First-principles data

r2SCAN+rVV10//rev-vdW-DF2 run on the reaction Ir(acac)* → Ir(CH3C(O)CC(CH3)O)* + H* on Ir(111), acac: acetylacetonate (remark: this method puts whole depositions too far uphill) finished: Δ_rE for separately adsorbed species = -0.25 eV
rev-vdW-DF2//r2SCAN+rVV10 run on bare molybdenum(110), reaction MoO2Cl2 → MoO2Cl2* (between the inhibitors) at a full inhibitor layer of C6H6 (bound by C6H6 → C6H5* + ½ H2; 2.6 per nm²), A = 1.54 nm² per cell (remark: not checked against measurements; the inhibitors move aside, over an unknown barrier) finished: reaction energy before product desorption, relative to the separated reactants = -1.77 eV
rev-vdW-DF2//r2SCAN+rVV10 run on bare cobalt(0001), reaction MoO2Cl2 → MoO2Cl* + Cl*, A = 0.84 nm² per cell (remark: not checked against measurements) finished: reaction energy to the adsorbed products relative to the separated reactants (annealed surface) = -2.68 eV
r2SCAN+rVV10 run on otherwise H-covered Si(001)-2×1, reaction PH2* + H* → PH* + H2(g) (elimination from an adsorbed fragment; the group's H leaves with the other site's H) at the two atoms of one dimer (Ge-PH2 and Ge-H), 2.36 nm² cell (remark: not checked against measurements) finished: ΔE_rxn (separated products, best site found) = 1.09 eV
RPBE//rev-vdW-DF2 run on reaction Me-amd* + HI* → HMe-amd* + I* on Rh(111), HMe-amd: N,N'-dimethylacetamidine, Me-amd: N,N'-dimethylacetamidinate (remark: not checked against measurements) finished: Δ_rE for separately adsorbed species = -1.48 eV
RPBE//rev-vdW-DF2 run on reaction Al(acac)(CH3)* → Al(acac)* + CH3* on Al/Co-terminated CoAl(110), acac: acetylacetonate (remark: this method puts whole depositions too far uphill; the program warned about an electronic state) finished: Δ_rE for separately adsorbed species = -0.73 eV
rev-vdW-DF2 run on Ti(N(CH3)2)Cl2* → TiCl2* + N(CH3)2* on the N/Ti-terminated TiN(100) surface (remark: this method puts whole depositions too far uphill) finished: Δ_rE for separately adsorbed species = 0.99 eV
RPBE//r2SCAN+rVV10 run on disordered RuO2 layer on Ru(0001), with 3.8 OH per nm² (a model of ruthenium's native oxide), reaction O-H* + Ru(tmm)(CO)3 → O-Ru(CO)3(tmm·H)* (Ru(tmm)(CO)3 = tricarbonyl(trimethylenemethane)ruthenium), 1.57 nm² cell (remark: not checked against measurements; its electronic state is in doubt; one patch of a glass that a learned potential made) finished: reaction energy before product desorption, relative to the separated reactants = 0.64 eV
optB88-vdW//r2SCAN+rVV10 run on bare tungsten(110), reaction Mo(MeCp)(CO)2(NO) → O* + C8H7MoNO2* (Mo(MeCp)(CO)2(NO) = dicarbonyl(methylcyclopentadienyl)(nitrosyl)molybdenum) at a full inhibitor layer of aniline (bound by aniline → C6H6N* + ½ H2; 2.0 per nm²), A = 1.48 nm² per cell (remark: not checked against measurements) finished: reaction energy before product desorption, relative to the separated reactants = -6.05 eV
RPBE//rev-vdW-DF2 run on H transfer from adsorbed Hacac to the Ru(10-11) surface to form adsorbed acetylacetonate, Hacac: acetylacetone (enol), acac: acetylacetonate (remark: not checked against measurements) finished: Δ_rE for separately adsorbed species = -0.72 eV
rev-vdW-DF2//r2SCAN+rVV10 run on amorphous Al2O3 with 7.2 OH/nm², reaction [C8H17S]* + Mo(CO)6 → [C8H17S]Mo(CO)5* + CO at a full inhibitor layer of 1-octanethiol (bound by OctSH + OH* → C8H17S* + H2O; 4.5 per nm²), A = 1.11 nm² per cell (remark: not checked against measurements; one patch of a glass that a learned potential made; the separated products may be too high; the slab has a lower form) finished: ΔE_rxn (separated reactants → separated products) = 1.96 eV
HSE06-D3(BJ)//r2SCAN+rVV10 run on amorphous Si3N4, surface groups: 4.3 NH2/nm² + 4.3 NH/nm², reaction N-H* + Ru(C6H6)(chd) → N-Ru(C6H6)(chd·H)* (Ru(C6H6)(chd) = (benzene)(1,3-cyclohexadiene)ruthenium) at a full inhibitor layer of acetylacetone (enol) (bound by Hacac + NH2* → C5H7O2* + NH3; 3.4 per nm²), less one molecule per cell,, A = 1.16 nm² per cell (remark: not checked against measurements; a spectator ligand has slipped on or left its metal; its edge-sharing tetrahedra may be unusually reactive; one patch of a glass that a learned potential made; the slab has a lower form) finished: reaction energy before product desorption, relative to the separated reactants = 1.43 eV
rev-vdW-DF2//r2SCAN+rVV10 run on methyl-terminated amorphous SiO2 with residual OH (2.8 Si-CH3 and 1.4 OH per nm²), a model of SiOCH, reaction O-[C3H9Si]* + RuCp2 → O-Ru(C5H5)* + [C3H9Si]C5H5 (RuCp2 = bis(cyclopentadienyl)ruthenium) at a full inhibitor layer of (dimethylamino)trimethylsilane (bound by SiMe3(NMe2) + H* → SiC3H9* + C2H7N; 0.7 per nm²), A = 1.45 nm² per cell (remark: not checked against measurements; one patch of a glass that a learned potential made; the slab may have a lower form) finished: reaction energy before product desorption, relative to the separated reactants = 2.48 eV, ΔE_rxn (separated reactants → separated products) = 3.30 eV
rev-vdW-DF2 run on reaction NH* + O* → OH* + N* on Al-terminated γ-TiAl(110) (remark: not checked against measurements) finished: Δ_rE for separately adsorbed species = 0.62 eV
rev-vdW-DF2 run on reaction CN* → C* + N* on Si-terminated ZrSi2(021) (axes c < a < b) (remark: not checked against measurements) finished: Δ_rE for separately adsorbed species = -0.91 eV
HSE06-D3(BJ)//r2SCAN+rVV10 run on Si(111), with one H on each top Si atom, etch step F2(g) → F (on its neighbour Si and a further Si) + F (on the site's own Si), with the surface's Si-Si parted (the first reaction of F2 near the Si-Si back bond of (*Si)3SiH), 1.15 nm² cell (remark: not checked against measurements) finished: reaction energy relative to the separated reactants = -4.94 eV
PBE0-D3(BJ) on r2SCAN+rVV10 geometries run on TiO2 glass, reaction Ti-O + H2O → Ti-OH + H-O of one molecule with one Ti-O bond, avg. over 3 typical bond sites (remark: the same calculation in r2SCAN+rVV10 missed its lab check on reaction energies; a learned potential made the glass; the search is unsure in glasses with a metal; at some sites the attacked bond doesn't fully break) finished: energy change on reaction, starting from the free gas and the gas-free glass (negative when favoured) = 0.63 eV
rev-vdW-DF2 run on CH3CH* → CH2CH* + H* on the Mo/Si-terminated (110) surface of tetragonal MoSi2 (remark: not checked against measurements) finished: Δ_rE for separately adsorbed species = 0.16 eV
r2SCAN+rVV10 run on amorphous CaMgSi2O6, reaction Ca-O + H2O → Ca-OH + H-O of one molecule with one Ca-O bond, mean over 3 typical bonds (remark: this method missed its lab check on reaction energies; a learned potential made the glass; the search is unsure in glasses with a metal; many such bonds gave no path; at some sites the attacked bond doesn't fully break) finished: energy change on reaction, starting from the free gas and the gas-free glass (negative when favoured) = 0.41 eV
optB88-vdW//rev-vdW-DF2 run on reaction AlCpCl* → AlCl* + (Cp)* on Al-terminated Al3Ta(110) (remark: this method puts whole depositions too far uphill) finished: Δ_rE for separately adsorbed species = 0.47 eV
rev-vdW-DF2 run on surface reaction CHCN_ads → CH_ads + CN_ads on CoSi2(111), Si termination (remark: not checked against measurements) finished: Δ_rE for separately adsorbed species = 0.85 eV
rev-vdW-DF2 run on decomposition of adsorbed Ta(NH2)I to adsorbed Ta(NH2) and adsorbed I on the nitrogen-terminated (10-11) face of ε-TaN (remark: this method puts whole depositions too far uphill) finished: Δ_rE for separately adsorbed species = 0.00 eV
RPBE//rev-vdW-DF2 run on surface decomposition of C2H5* to C2H4* + H* on the Si termination of TiSi2(111) in the C54 phase (remark: not checked against measurements) finished: Δ_rE for separately adsorbed species = 0.64 eV
RPBE//rev-vdW-DF2 run on elementary step Al(N(CH3)2)Cl* → N(CH3)2* + AlCl* over IrAl(110) (Al/Ir-terminated) (remark: this method puts whole depositions too far uphill) finished: Δ_rE for separately adsorbed species = 0.59 eV
optB88-vdW//rev-vdW-DF2 run on dissociation of adsorbed CH2N(CH)CHC into adsorbed CH2N(C)CHC and an adsorbed H atom on Ni-terminated δ-Ni2Si(100) (axes b < a < c) (remark: not checked against measurements) finished: Δ_rE for separately adsorbed species = 0.46 eV
rev-vdW-DF2 run on the reaction C2H5* → CH3* + CH2* on Ni/Si-terminated NiSi(111) (remark: not checked against measurements) finished: Δ_rE for separately adsorbed species = -0.32 eV
rev-vdW-DF2//r2SCAN+rVV10 run on a-Si2N2O (NH2: 1.7 nm⁻², OH: 3.4 nm⁻², NH: 3.4 nm⁻²), reaction O-H* + SiHCl3 → O-SiHCl2* + HCl, A = 1.18 nm² per cell (remark: not checked against measurements; its edge-sharing tetrahedra may be unusually reactive; one patch of a glass that a learned potential made; the slab has a lower form) finished: ΔE_rxn (separated reactants → separated products) = -0.49 eV
optB88-vdW//rev-vdW-DF2 run on reaction Al(hfac)(CH3)2* → Al(hfac)(CH3)* + CH3* on Cu(111), hfac: hexafluoroacetylacetonate (remark: this method puts whole depositions too far uphill) finished: Δ_rE for separately adsorbed species = -0.02 eV